Computed values

With PET-MAD-S 1.6 (machine-learned potential), we obtain for In₂Al₄P₅Sb (P3m1, #156) an elastic constant C44 of 31.83 GPa, a Poisson's ratio (Hill average) of 0.277, a Vickers hardness (empirical estimate) of 5.462 GPa, a longitudinal speed of sound in a polycrystal of 5.707 km/s, a transverse speed of sound in a polycrystal of 3.168 km/s and an elastic Debye temperature of 366.4 K.
Calculations on MnPdP (P4/nmm) with MACE-MPA-0 (machine-learned potential) yield an elastic constant C44 of 19.84 GPa, a Poisson's ratio (Hill average) of 0.335, a longitudinal speed of sound in a polycrystal of 4.544 km/s, a transverse speed of sound in a polycrystal of 2.266 km/s and an elastic Debye temperature of 313.1 K.
With MEAM (force field), we obtain for V₇Ni (I4/mmm, #139) an elastic constant C44 of 74.06 GPa, a Poisson's ratio (Hill average) of 0.332, a longitudinal speed of sound in a polycrystal of 6.316 km/s, a transverse speed of sound in a polycrystal of 3.164 km/s and an elastic Debye temperature of 446.9 K.
Calculations on SrCd2InGe (I4mm) with PET-OMAD-S (machine-learned potential) yield an elastic constant C44 of 26.52 GPa, a Poisson's ratio (Hill average) of 0.285, a longitudinal speed of sound in a polycrystal of 3.437 km/s, a transverse speed of sound in a polycrystal of 1.883 km/s and an elastic Debye temperature of 214.7 K.
With DFT (r2SCAN), we obtain for MgAl₂P₂ (P6₃/mmc, #194) an elastic constant C44 of 38.41 GPa, a Poisson's ratio (Hill average) of 0.236, a longitudinal speed of sound in a polycrystal of 7.772 km/s, a transverse speed of sound in a polycrystal of 4.566 km/s and an elastic Debye temperature of 560.7 K.
With rVV10, we obtain for TiFe₄Ir (F4̄3m, #216) an elastic constant C44 of 119.8 GPa, a largest spin moment on one atom of 1.838 μB, a magnetocrystalline anisotropy (positive for an easy axis) of 0.000 meV/atom, a magnetocrystalline anisotropy per volume (positive for an easy axis) of 0.000 MJ/m³, an orbital moment of the most magnetic element of 0.093 μB and a Poisson's ratio (Hill average) of 0.283.
Calculations on PdGeSi (P4/nmm) with MACE-MPA-0 (machine-learned potential) yield an elastic constant C44 of 6.37 GPa, a Poisson's ratio (Hill average) of 0.436, a longitudinal speed of sound in a polycrystal of 3.767 km/s, a transverse speed of sound in a polycrystal of 1.265 km/s and an elastic Debye temperature of 167.6 K.
Calculations on MgZnSe2 (I-42d) with MACE-MPA-0 (machine-learned potential) yield an elastic constant C44 of 30.58 GPa, a Poisson's ratio (Hill average) of 0.320, a longitudinal speed of sound in a polycrystal of 4.390 km/s, a transverse speed of sound in a polycrystal of 2.261 km/s and an elastic Debye temperature of 256.3 K.
Calculations on Cd2Zn3Te5 (I-4m2) with Stillinger-Weber (force field) yield an elastic constant C44 of 21.52 GPa, a Poisson's ratio (Hill average) of 0.318, a longitudinal speed of sound in a polycrystal of 3.613 km/s, a transverse speed of sound in a polycrystal of 1.866 km/s and an elastic Debye temperature of 199.0 K.
With PET-OMat-S (machine-learned potential), we obtain for ordered Mg₀.₂₅Hg₀.₇₅S₀.₂₅Te₀.₇₅ (R3m, #160) an elastic constant C44 of 11.07 GPa, a Poisson's ratio (Hill average) of 0.342, a longitudinal speed of sound in a polycrystal of 2.873 km/s, a transverse speed of sound in a polycrystal of 1.406 km/s and an elastic Debye temperature of 145.5 K.
Calculations on Ti₃Pd₅ (P4/mmm, #123) with EAM (force field) (remark: doubtful: it relaxed to a cell whose proportions differ from the given one's by over 8%) yield an elastic constant C44 of 81.44 GPa and a Poisson's ratio (Hill average) of 0.411.
Calculations on Ca₂Cu₃AlGe₄ (P4̄m2, #115) with PET-OMat-S (machine-learned potential) yield an elastic constant C44 of 39.15 GPa, a Poisson's ratio (Hill average) of 0.293, a longitudinal speed of sound in a polycrystal of 4.745 km/s, a transverse speed of sound in a polycrystal of 2.566 km/s and an elastic Debye temperature of 324.9 K.
With MACE-MPA-0 (machine-learned potential), we obtain for BaCuAs (I4₁md, #109) an elastic constant C44 of 28.95 GPa, a Poisson's ratio (Hill average) of 0.233, a longitudinal speed of sound in a polycrystal of 3.757 km/s, a transverse speed of sound in a polycrystal of 2.216 km/s and an elastic Debye temperature of 247.7 K.
With MACE-MPA-0 (machine-learned potential), we obtain for Nb₂AuAl₃ (R3̄m, #166) (on the lattice of Nb2NiAl3) an elastic constant C44 of 111.7 GPa, a Poisson's ratio (Hill average) of 0.298, a longitudinal speed of sound in a polycrystal of 6.895 km/s, a transverse speed of sound in a polycrystal of 3.701 km/s and an elastic Debye temperature of 498.1 K.
Calculations on TlAt (Fm3̄m, #225) with DFT (LDA) yield an elastic constant C44 of 3.10 GPa, a Poisson's ratio (Hill average) of 0.324, a longitudinal speed of sound in a polycrystal of 1.999 km/s, a transverse speed of sound in a polycrystal of 1.021 km/s and an elastic Debye temperature of 98.59 K.
Calculations on TaNbInB (P-3m1) (on the lattice of TaNbInC) with MACE-MPA-0 (machine-learned potential) yield an elastic constant C44 of 85.44 GPa, a Poisson's ratio (Hill average) of 0.317, a longitudinal speed of sound in a polycrystal of 5.176 km/s, a transverse speed of sound in a polycrystal of 2.679 km/s and an elastic Debye temperature of 353.5 K.
With SevenNet-l3i5 (machine-learned potential), we obtain for Y₂Ni₅Si₂ (P4/mmm, #123) an elastic constant C44 of 34.80 GPa, a Poisson's ratio (Hill average) of 0.384, a longitudinal speed of sound in a polycrystal of 4.947 km/s, a transverse speed of sound in a polycrystal of 2.150 km/s and an elastic Debye temperature of 293.7 K.
With SevenNet-l3i5 (machine-learned potential), we obtain for Na4WO5 (I4) an elastic constant C44 of 33.34 GPa, a Poisson's ratio (Hill average) of 0.262, a longitudinal speed of sound in a polycrystal of 4.047 km/s, a transverse speed of sound in a polycrystal of 2.297 km/s and an elastic Debye temperature of 320.3 K.
With PET-MAD-S 1.6 (machine-learned potential), we obtain for Hf₃GeC₂ (P6₃/mmc, #194) an elastic constant C44 of 145.6 GPa, a Poisson's ratio (Hill average) of 0.232, a longitudinal speed of sound in a polycrystal of 5.255 km/s, a transverse speed of sound in a polycrystal of 3.104 km/s and an elastic Debye temperature of 417.9 K.
As measured, Cu (A1 (fcc), Fm-3m) has a transverse speed of sound of 2320 m/s. As measured, Cu (Fm-3m) has a longitudinal speed of sound of 4660 m/s (ultrasonic) and a Debye temperature of 343 K (low-temperature value). As measured, Cu (fcc, Fm-3m) has a Poisson's ratio of 0.34 (293 K). Calculations on hcp Cu with MACE-MPA-0 (machine-learned potential) yield an elastic constant C44 of 38.57 GPa, a Poisson's ratio (Hill average) of 0.341, a longitudinal speed of sound in a polycrystal of 4.680 km/s, a transverse speed of sound in a polycrystal of 2.296 km/s and an elastic Debye temperature of 335.0 K.
Calculations on Zr₂CoNiSb₂ (P4̄m2, #115) with MACE-MPA-0 (machine-learned potential) yield an elastic constant C44 of 81.70 GPa, a Poisson's ratio (Hill average) of 0.271, a longitudinal speed of sound in a polycrystal of 5.959 km/s, a transverse speed of sound in a polycrystal of 3.339 km/s and an elastic Debye temperature of 416.4 K.
With PET-OMat-S (machine-learned potential), we obtain for MnCuS₂ (R3̄m, #166) an elastic constant C44 of 9.20 GPa and a Poisson's ratio (Hill average) of 0.355.
Calculations on V₃Re₅ (P4/mmm, #123) with PET-OMat-S (machine-learned potential) yield an elastic constant C44 of 136.8 GPa, a Poisson's ratio (Hill average) of 0.294, a longitudinal speed of sound in a polycrystal of 5.445 km/s, a transverse speed of sound in a polycrystal of 2.941 km/s and an elastic Debye temperature of 402.5 K.
With MACE-MPA-0 (machine-learned potential), we obtain for ZrCoGe (P6₃/mmc, #194) an elastic constant C44 of 63.71 GPa, a Poisson's ratio (Hill average) of 0.322, a longitudinal speed of sound in a polycrystal of 5.240 km/s, a transverse speed of sound in a polycrystal of 2.687 km/s and an elastic Debye temperature of 356.7 K.